Calculated properties

Calculations on the recoil ejection of MgF from the surface of fluorinated MgO(111), with 13.1 bridging F per nm² (kick along the outward normal to the group MgF as a whole with ligands that it shared with its neighbours, which has 3 Mg-O, 2 Mg-F and 2 F-Mg bonds to the surface and whose Mg lies 0.96 Å below the highest atom, 0.91 nm² cell at 0 K, one trajectory after a recoil of 14.01 eV) with r²SCAN molecular dynamics yield an upward displacement of the MgF after 6.94 fs of 0.540 angstrom, an upward displacement of the MgF after 14.3 fs of 1.06 angstrom, an upward displacement of the MgF after 21.82 fs of 1.57 angstrom, an upward displacement of the MgF after 29.54 fs of 2.06 angstrom, an upward displacement of the MgF after 37.98 fs of 2.56 angstrom and an upward displacement of the MgF after 47.43 fs of 3.08 angstrom.